DFT results

crystal, system, functional, remark, germanium-73 quadrupole coupling constant (QCC) [MHz], Voronoi spin population of the atom [electrons]
alpha-quartz germanium oxide, "Mg_{Ge}, charge +2, spin 2, about C1 symmetry, nucleus: Ge with 4 O at 1.74 to 1.80 Å, 1.8 Å from the atom with the most spin", DD-PBE0 on HSE06 geometries, "a lower, rearranged state exists; the ground state is unsure", -15.1, -0.007